First-principles data

HSE06 predicts that Zn3Cd5Te8 (space group P1) has a calculated band gap of 1.8 eV. AK13 predicts that a nitrogen-on-oxygen substitution (N_O) in Cu2CdO4 (space group I41/a) (1 out of 16) has a total spin moment ms of the cell of 1 Bohr magnetons and a maximum local spin moment of 0.656 Bohr magnetons. PET-OMAD-S+D3(BJ) (machine-learned potential) gives Ir2Te3 (space group Pbcn) a formation energy from the elements of -0.1 eV per atom. PBEsol gives Rb substituting for Cs in CsK2CoO2 (space group I4/mmm) (1 in 5) a total spin moment ms of the cell of 10 Bohr magnetons and a maximum local spin moment of 1.645 Bohr magnetons. PET-OMat-S (machine-learned potential) predicts that Mo4CoGaSe5S3 (space group Cm) has an atomic volume of 19 A^3/atom. PBEsol+D3(BJ) gives a neutral sodium-on-silver antisite (Na_Ag) in K2NaAg3C6N6 (space group P-31m) (vs. pure elements, 36 atoms/cell) (remark: doubtful: it includes the strain energy of another functional's geometry) an E_form of -1.4 eV. r2SCAN+SOC gives Al substituting for Ga in Zr3GaN2 (space group P63/mmc) (1 in 6) (remark: doubtful: it includes the strain energy of another functional's geometry) a ΔE_sub of 0.2 eV. PBEsol gives LaSc2Ni (space group P4/mmm) a formation energy from the elements of -0.2 eV per atom. PBEsol predicts that SrBeSbH (space group P3m1) has a hole effective mass (harmonic mean over directions) of 0.630 mₑ, a Voigt–Reuss–Hill shear modulus of 42.77 GPa, a Young's modulus (Voigt–Reuss–Hill average) of 101.2 GPa, an elastic modulus C11 of 130.7 GPa and an elastic modulus C12 of 26.21 GPa. r2SCAN+D3(BJ)-ATM predicts that Ti substituting for Zn in ZnMoO4 (space group P2/c) (1 in 4) has a total spin moment ms of the cell of 2 Bohr magnetons and a maximum local spin moment of 0.481 Bohr magnetons. r2SCAN predicts that Pd5BiSe (space group P4/mmm) has a unit-cell edge length a of 4.177 angstrom and a unit cell dimension c of 7.026 angstrom. HSE06 gives ZrSiO4 (space group I41/amd) a calculated maximum gap around the Fermi energy of 6.514 eV and a calculated highest occupied to lowest unoccupied eigenvalue gap of 6.514 eV. Measurements on ZrSiO4 (I41/amd) find a band gap of 6.5 eV (body-centred tetragonal, approximate experimental value). EAM (force field) gives MgZr4Cu (space group P4/mmm) (remark: without LO-TO splitting) a maximum zone-center phonon frequency (no LO-TO splitting) of 286 cm⁻¹. BEEF-vdW gives a zinc-on-mercury substitution (Zn_Hg) in AgCuHgSiSe4 (space group I-4) (1 out of 4) (remark: doubtful: it includes the strain energy of another functional's geometry) a ΔE_sub of -0.9 eV. MACE-MPA-0 (machine-learned potential) gives Ga substituting for Sn in Pb2Sn2Se3Te (space group Pmmm) (1 in 8) a ΔE_sub of 0.2 eV. r2SCAN predicts that the (101) surface of BaLa2O2 (space group I4/mmm) (12.2 Å film) has a surface energy γ of 0.6 J m⁻². PBEsol gives the TiAl5 (010) surface (space group C2/m) (t_film = 12.8 Å) a surface energy γ of 1.0 J m⁻². r2SCAN gives the (110) surface of Zr4PtAg (space group P4/mmm) (9.4 Å film) a nearest-neighbor distance averaged over all atoms of 2.838 angstrom, a geometric slab thickness excluding atomic radii of 7.061 angstrom and a minimum atomic pair distance r_min of 2.712 angstrom. AM05 predicts that Sr3CaO4 (space group Pm-3m) has a calculated maximum gap around the Fermi energy of 3.247 eV and a calculated highest occupied to lowest unoccupied eigenvalue gap of 3.247 eV. r2SCAN+rVV10 gives an isolated sheet of α-RuI3 (space group R-3) (thickness of 5 layers) a cleavage energy of 0.3 J m⁻². HSE06 gives a tungsten-on-tantalum substitution (W_Ta) (site 1 of 2) in TaRh (space group Pmma) (1 out of 12) a ΔE_sub of 0.8 eV. PBEsol gives a neutral Sn vacancy (site 3 of 3) in Ba2Ir3AgSn4 (space group P-4m2) (30-atom cell) an average DOS within approximately ±0.4 eV of the Fermi level of 0.611 states/eV per atom. HSE06 predicts that a tin-on-zinc substitution (Sn_Zn) in stannite Cu2ZnGeS4 (space group I-42m) (1 out of 4) has a calculated maximum gap around the Fermi energy of 1.115 eV and a calculated highest occupied to lowest unoccupied eigenvalue gap of 1.115 eV. Experimentally, undoped Cu2ZnGeS4 (stannite, I-42m) has a band gap of 2.25 eV (300 K, direct). r2SCAN gives N substituting for O (next to 2 Al, 1 Mg and 1 Zn) in MgZnAl4O8 (space group R3m) (1 in 16) a total spin moment ms of the cell of 0.999 Bohr magnetons and a maximum local spin moment of 0.469 Bohr magnetons.